First-principles data

DFT-HSE06 gives GaMn2C in No. 194 (keeping the Mo2GaC lattice) a magnetic moment of 1.61 μB/atom.

DFT-PBEsol predicts that InPS4 in I-4 (+1% uniaxial strain along [001]) has an energy relative to the unstrained cell of 0.105 meV/atom and a uniaxial stress, positive in tension of 0.147 GPa.

DFT-PBEsol gives Ir5Fe in No. 65 a transverse speed of sound in a polycrystal of 3.198 km/s and an elastic Debye temperature of 442.0 K.

PET-OMat-S (machine-learned potential) gives LaIrNi in P-6m2 an elastic constant C44 of 23.42 GPa, a Poisson's ratio (Hill average) of 0.356, a longitudinal speed of sound in a polycrystal of 3.873 km/s, a transverse speed of sound in a polycrystal of 1.829 km/s and an elastic Debye temperature of 223.4 K.